Relaxed structures from a DFT study of iPrOH adsorbed on bare In0.5Ga0.5As(110)

They can include metastable forms and reference structures, such as a clean host or a free molecule. Learned potentials proposed many of the starting structures, and made any amorphous part.

A slab (As30C3Ga15H8In15O), relaxed in r2SCAN+rVV10 with the first 24 atoms held:
72
Lattice="10.1604 0 0 -0.0606 14.3474 0 0 0 30" pbc="T T F"
As 9.29 2.441 5
As 2.495 7.223 5.001
As 5.863 12.005 5.002
As 2.868 0.101 5.187
As 6.235 4.884 5.186
As 9.6 9.665 5.185
In 0.324 0.246 5.726
In 3.692 5.027 5.726
In 7.057 9.808 5.729
Ga 7.025 2.679 5.833
Ga 0.23 7.46 5.834
Ga 3.598 12.243 5.835
As 5.894 1.146 7.337
In 0.028 3.471 7.277
As 9.26 5.927 7.338
In 3.393 8.253 7.279
As 2.467 10.711 7.339
In 6.761 13.036 7.279
Ga 3.418 1.101 7.382
Ga 6.785 5.884 7.382
Ga -0.008 10.668 7.379
As 2.648 3.445 7.492
As 6.013 8.226 7.495
As 9.381 13.01 7.493
As 5.928 4.781 9.446
As 9.294 9.544 9.435
As 2.495 14.333 9.438
In 6.859 2.331 9.464
As 9.48 2.278 9.537
Ga 3.444 4.684 9.491
In 0.05 7.083 9.492
As 2.677 7.052 9.537
Ga 6.809 9.46 9.491
As 6.043 11.822 9.526
In 3.419 11.879 9.481
Ga 0.012 14.259 9.484
As 2.536 3.523 11.485
As 5.911 8.293 11.491
Ga 6.797 13.046 11.548
As 9.268 13.091 11.48
As 6.084 1.033 11.572
Ga 0.069 3.451 11.608
As 9.429 5.797 11.642
Ga 3.444 8.231 11.594
As 2.644 10.576 11.624
In 3.468 1.072 11.679
In 6.8 5.814 11.737
In 0.018 10.636 11.682
Ga 0.339 7.377 13.137
Ga 3.679 12.169 13.121
In 0.311 0.272 13.236
In 7.058 9.817 13.243
Ga 7.058 2.423 13.338
In 3.678 5.02 13.27
As 6.029 12.167 13.743
As 9.477 2.599 13.784
As 2.682 7.377 13.786
As 6.137 4.612 13.994
As 9.525 9.444 13.97
As 2.718 14.219 13.957
H 6.324 0.223 14.642
O 6.412 1.177 14.851
H 8.686 0.695 16.196
C 6.641 1.374 16.283
H 6.931 2.426 16.348
H 4.554 1.783 16.614
H 7.447 13.778 16.616
C 7.77 0.483 16.75
H 5.019 0.101 16.901
C 5.338 1.14 17.012
H 7.964 0.652 17.811
H 5.462 1.35 18.076

A slab (As30C3Ga15H8In15O), relaxed in r2SCAN+rVV10 with the first 24 atoms held:
72
Lattice="10.1604 0 0 -0.0606 14.3474 0 0 0 30" pbc="T T F"
As 9.29 2.441 5
As 2.495 7.223 5.001
As 5.863 12.005 5.002
As 2.868 0.101 5.187
As 6.235 4.884 5.186
As 9.6 9.665 5.185
In 0.324 0.246 5.726
In 3.692 5.027 5.726
In 7.057 9.808 5.729
Ga 7.025 2.679 5.833
Ga 0.23 7.46 5.834
Ga 3.598 12.243 5.835
As 5.894 1.146 7.337
In 0.028 3.471 7.277
As 9.26 5.927 7.338
In 3.393 8.253 7.279
As 2.467 10.711 7.339
In 6.761 13.036 7.279
Ga 3.418 1.101 7.382
Ga 6.785 5.884 7.382
Ga -0.008 10.668 7.379
As 2.648 3.445 7.492
As 6.013 8.226 7.495
As 9.381 13.01 7.493
As 5.928 4.76 9.435
As 9.297 9.554 9.438
As 2.5 14.338 9.443
In 6.843 2.299 9.493
As 9.469 2.275 9.532
Ga 3.444 4.684 9.488
In 0.052 7.096 9.482
As 2.677 7.052 9.535
Ga 6.813 9.472 9.481
As 6.035 11.831 9.525
In 3.411 11.88 9.486
Ga 0.017 14.261 9.483
As 2.537 3.512 11.477
As 5.9 8.29 11.465
As 9.281 13.11 11.466
As 6.062 1.014 11.646
Ga 0.073 3.452 11.59
As 9.445 5.803 11.626
Ga 3.435 8.239 11.59
As 2.645 10.587 11.638
Ga 6.822 13.026 11.552
In 3.426 1.048 11.72
In 6.819 5.838 11.688
In 0.015 10.654 11.69
Ga 7.143 2.602 13.139
Ga 0.333 7.386 13.132
In 3.669 5.038 13.235
In 7.052 9.788 13.223
Ga 3.663 12.184 13.155
In 0.181 0.162 13.42
As 6.035 12.127 13.731
As 9.485 2.614 13.769
As 2.677 7.383 13.784
As 6.138 4.65 13.965
As 9.516 9.444 13.968
As 2.678 14.217 13.988
H 8.123 13.091 14.583
O 8.995 13.346 14.951
H 6.893 0.018 16.162
H 8.173 1.252 16.22
C 8.834 13.577 16.383
H 0.427 0.552 16.508
C 7.843 0.293 16.626
H 0.772 13.179 16.681
H 8.509 12.62 16.805
C 0.033 13.944 16.923
H 7.675 0.413 17.698
H -0.016 14.049 18.007

A slab (As30C3Ga15H8In15O), relaxed in r2SCAN+rVV10 with the first 24 atoms held:
72
Lattice="10.1604 0 0 -0.0606 14.3474 0 0 0 30" pbc="T T F"
As 9.29 2.441 5
As 2.495 7.223 5.001
As 5.863 12.005 5.002
As 2.868 0.101 5.187
As 6.235 4.884 5.186
As 9.6 9.665 5.185
In 0.324 0.246 5.726
In 3.692 5.027 5.726
In 7.057 9.808 5.729
Ga 7.025 2.679 5.833
Ga 0.23 7.46 5.834
Ga 3.598 12.243 5.835
As 5.894 1.146 7.337
In 0.028 3.471 7.277
As 9.26 5.927 7.338
In 3.393 8.253 7.279
As 2.467 10.711 7.339
In 6.761 13.036 7.279
Ga 3.418 1.101 7.382
Ga 6.785 5.884 7.382
Ga -0.008 10.668 7.379
As 2.648 3.445 7.492
As 6.013 8.226 7.495
As 9.381 13.01 7.493
As 2.561 0 9.447
As 5.926 4.761 9.437
As 9.289 9.552 9.435
In 6.843 2.301 9.492
As 9.47 2.27 9.536
Ga 3.442 4.677 9.49
As 2.674 7.039 9.525
In 0.05 7.097 9.48
Ga 6.805 9.477 9.485
As 6.051 11.843 9.538
In 3.431 11.897 9.467
Ga 0.017 14.25 9.491
As 2.542 3.51 11.489
Ga 3.427 8.265 11.546
As 5.898 8.309 11.48
As 9.268 13.089 11.484
As 6.061 1.015 11.642
Ga 0.075 3.449 11.592
As 9.436 5.794 11.623
As 2.654 10.6 11.574
Ga 6.8 13.017 11.608
In 3.433 1.032 11.739
In 6.81 5.855 11.683
In 0.038 10.638 11.678
Ga 7.13 2.596 13.138
Ga 0.308 7.387 13.121
In 3.689 5.035 13.242
In 7.038 9.838 13.237
In 0.31 0.24 13.269
Ga 3.626 11.992 13.341
As 2.659 7.384 13.741
As 9.473 2.597 13.785
As 6.045 12.167 13.784
As 6.156 4.663 13.97
As 9.507 9.437 13.955
As 2.707 14.181 13.997
H 2.893 9.784 14.621
O 2.97 10.736 14.845
H 5.256 10.39 16.22
C 3.163 10.909 16.284
H 3.371 11.977 16.384
H 4.169 9.027 16.571
H 1.044 11.148 16.596
C 4.349 10.091 16.746
H 1.634 9.498 16.835
C 1.871 10.554 16.985
H 4.508 10.236 17.816
H 1.964 10.736 18.057

A slab (As30C3Ga15H8In15O), relaxed in r2SCAN+rVV10 with the first 24 atoms held:
72
Lattice="10.1604 0 0 -0.0606 14.3474 0 0 0 30" pbc="T T F"
As 9.29 2.441 5
As 2.495 7.223 5.001
As 5.863 12.005 5.002
As 2.868 0.101 5.187
As 6.235 4.884 5.186
As 9.6 9.665 5.185
In 0.324 0.246 5.726
In 3.692 5.027 5.726
In 7.057 9.808 5.729
Ga 7.025 2.679 5.833
Ga 0.23 7.46 5.834
Ga 3.598 12.243 5.835
As 5.894 1.146 7.337
In 0.028 3.471 7.277
As 9.26 5.927 7.338
In 3.393 8.253 7.279
As 2.467 10.711 7.339
In 6.761 13.036 7.279
Ga 3.418 1.101 7.382
Ga 6.785 5.884 7.382
Ga -0.008 10.668 7.379
As 2.648 3.445 7.492
As 6.013 8.226 7.495
As 9.381 13.01 7.493
As 5.928 4.772 9.444
As 9.294 9.546 9.435
As 2.505 14.334 9.44
In 6.839 2.313 9.486
As 9.464 2.267 9.526
Ga 3.445 4.696 9.477
In 0.047 7.084 9.493
As 2.673 7.056 9.533
Ga 6.81 9.466 9.49
As 6.046 11.836 9.537
In 3.42 11.876 9.484
Ga 0.02 14.254 9.482
As 2.547 3.54 11.452
As 5.9 8.294 11.48
As 9.269 13.079 11.47
As 6.08 1.028 11.644
Ga 0.089 3.465 11.554
As 9.425 5.798 11.643
Ga 3.436 8.227 11.593
As 2.648 10.577 11.624
Ga 6.803 13.025 11.592
In 3.448 1.088 11.689
In 6.79 5.832 11.723
In 0.023 10.624 11.688
Ga 0.346 7.381 13.138
Ga 3.702 12.159 13.124
In 0.321 0.235 13.229
Ga 7.098 2.626 13.166
In 7.037 9.819 13.236
In 3.556 4.94 13.392
As 9.474 2.58 13.744
As 2.686 7.384 13.772
As 6.042 12.163 13.783
As 6.104 4.657 13.998
As 9.505 9.432 13.963
As 2.726 14.216 13.96
H 1.461 3.495 14.695
O 2.382 3.717 14.945
C 2.458 3.872 16.394
H 1.736 5.909 16.356
H 3.496 4.171 16.564
H 0.477 4.685 16.62
H 2.87 1.772 16.657
H 1.163 2.213 16.838
C 1.51 4.962 16.849
C 2.189 2.531 17.041
H 1.591 5.106 17.927
H 2.313 2.603 18.123
